Calculated properties

At the DFT-PBEsol level, trigonal InAl2As3 in P3m1, no. 156 (biaxial ε∥ = -3%, (0001) plane) shows an energy difference ΔE with respect to the unstrained lattice of 20.91 meV/atom and a mean in-plane normal stress in the tension-positive convention of -4.637 GPa.